Calculated properties

Q: What does r2SCAN give for OPdTi3 (I4/mcm) (remark: the magnetic order is undecided)?
A: The largest local moment is 0.39 μB, the μ0M is 0.23 T, the unsigned degree of spin polarisation at EF is 18 % and the lowest energy among non-FM spin configurations, referenced to FM is 4 meV per magnetic atom.

Q: What does r2SCAN give for a neutral O vacancy in BaIr2O6 (P-31m)?
A: The ΔM_tot per vacancy is 0.00 μB.

Q: What does the study of a defect (r²SCAN+rVV10, against HSE06's band edges, with one trapped carrier's self-interaction removed) give for a substitutional copper impurity at the cadmium site in BeCdTe2 (Pna21)?
A: The ΔEf of the defect at midgap under optimal growth conditions for its formation is -0.30 eV.

Task: estimate the HSE06, as a correction to r²SCAN+rVV10 result for the (010) CdIn4Sb4Se surface (Imm2).
Answer: ionization potential from the HSE06 hybrid functional 4.84 eV and EA (HSE06, most stable surface) 4.26 eV